Calculated properties

formula  space group  method  remark  direct optical absorption onset E_onset at 1 μm⁻¹ [eV]  calculated blueshift of the absorption onset from the bandgap [eV]  direct optical absorption onset E_onset at 10 μm⁻¹ [eV]  coefficient of direct absorption for 589 nm light [per μm]  maximum theoretical PV efficiency for a 0.5-micrometer-thick absorber (direct absorption only) [%]
TmTlGeCl6  P312, trigonal  r2SCAN+rVV10 shifted to the HSE06 gap  4f levels left out  4.79  0.20  4.83  0.00  0.0
KGdP4O12  C2/c  r2SCAN shifted to the HSE06 gap  -  7.51  0.07  9.79  0.00  0.0
Cs3BS3  P21/c, monoclinic  r2SCAN+rVV10 shifted to the HSE06 gap  -  3.75  0.24  4.48  0.00  0.6
C6H7NO6S2  P-1, triclinic  r2SCAN+rVV10 shifted to the HSE06 gap  -  5.02  0.05  5.17  0.00  0.0
Ga2HgCl8  C2/m, monoclinic  r2SCAN+rVV10 shifted to the HSE06 gap  -  4.17  0.15  4.60  0.00  0.0
MnSeO3  P21/c  r2SCAN+U shifted to the HSE06 gap  -  4.89  0.15  5.30  0.00  0.0
BiGa2O2(AsO4)  C2/c  r2SCAN shifted to the HSE06 gap  -  4.27  0.83  4.89  0.00  0.3
Cu2UO10P2  C2/m, monoclinic  r2SCAN shifted to the HSE06 gap  -  4.17  0.13  4.23  0.00  0.0
Sn2TlKBr6  R3, rhombohedral  r2SCAN+rVV10 shifted to the HSE06 gap  -  3.25  0.02  3.46  0.00  2.5
C10H10Cl2CoN2O2  C2/c, monoclinic  r2SCAN+rVV10 shifted to the HSE06 gap  -  4.03  0.01  4.16  0.00  0.0
Ag2CdMnBr6  R3  r2SCAN+U+rVV10 shifted to the HSE06 gap  -  3.49  0.70  4.06  0.00  1.7
C12H44Cl12In2N6O4  P-1, triclinic  r2SCAN+rVV10 shifted to the HSE06 gap  -  5.71  0.25  5.93  0.00  0.0
MnLiRbTe2  I-4m2, tetragonal  r2SCAN+rVV10 shifted to the HSE06 gap  -  3.14  0.38  3.41  0.00  2.9
C6H8AgBF4N4  P-1, triclinic  r2SCAN+rVV10 shifted to the HSE06 gap  -  4.98  0.20  5.23  0.00  0.0
C6H8O3  P21/c, monoclinic  r2SCAN+rVV10 shifted to the HSE06 gap  -  5.49  0.22  7.15  0.00  0.0
MoTbO4F  P21/c, monoclinic  r2SCAN shifted to the HSE06 gap  4f levels left out  5.40  0.12  5.47  0.00  0.0
NbO(PO4)  P4/n  r2SCAN shifted to the HSE06 gap  -  5.22  0.25  5.33  0.00  0.0
LaSeO3F  P21/c, monoclinic  r2SCAN shifted to the HSE06 gap  -  5.46  0.07  5.87  0.00  0.0
C4H16Cl6N2Sn  Pnnm, orthorhombic  r2SCAN+rVV10 shifted to the HSE06 gap  -  4.72  0.45  5.19  0.00  0.0
C8H9BO5  P-1  r2SCAN+rVV10 shifted to the HSE06 gap  -  4.29  0.04  4.31  0.00  0.0
CoZnSr3O6  P-1, triclinic  r2SCAN+U shifted to the HSE06 gap  -  2.99  0.13  3.48  0.00  4.7
AlTlRb2O4  I-4, tetragonal  r2SCAN shifted to the HSE06 gap  -  3.54  0.22  3.99  0.00  1.0
ReK5O6  C2/m, monoclinic  r2SCAN shifted to the HSE06 gap  -  4.10  0.28  4.44  0.00  0.0
Ta3GdO9  C2/m, monoclinic  r2SCAN shifted to the HSE06 gap  -  4.66  0.64  5.23  0.00  0.0
Mn2Li6O7  P-1, triclinic  r2SCAN+U shifted to the HSE06 gap  -  3.79  0.12  4.03  0.00  0.3
Bi4CsF13  I-4, tetragonal  r2SCAN shifted to the HSE06 gap + SOC  -  5.93  0.20  6.02  0.00  0.0
Pd2CuF6  P42/mnm, tetragonal  r2SCAN shifted to the HSE06 gap  -  3.75  0.64  4.04  0.00  0.9
CdCa3Cl8  R-3m, rhombohedral  r2SCAN+rVV10 shifted to the HSE06 gap  -  5.49  0.28  6.58  0.00  0.0
CdNaBr3  R-3, rhombohedral  r2SCAN+rVV10 shifted to the HSE06 gap  -  4.35  0.16  4.99  0.00  0.0
RhPbRbF6  Imma, orthorhombic  r2SCAN shifted to the HSE06 gap  -  3.19  0.24  6.36  0.00  2.6
LuLaCs2S4  P-3m1, trigonal  r2SCAN+rVV10 shifted to the HSE06 gap  -  3.49  0.40  3.68  0.00  1.1
FrAu3S2  P-3m1  r2SCAN+rVV10 shifted to the HSE06 gap  -  2.84  0.14  3.40  0.00  6.1